Simulation summary

r²SCAN run on BaNiTiS3 [Cmcm] finished: avg. Bader vol. (Ba) = 24.3 Å^3, avg. Bader vol. (Ni) = 11.7 Å^3, avg. Bader vol. (Ti) = 9.5 Å^3, avg. Bader vol. (S) = 23.7 Å^3
r2SCAN+rVV10 run on orthorhombic CsNdZnSe3 [Cmcm] finished: avg. Bader vol. (Cs) = 38.1 Å^3, avg. Bader vol. (Nd) = 19.5 Å^3, avg. Bader vol. (Zn) = 14.7 Å^3, avg. Bader vol. (Se) = 38.2 Å^3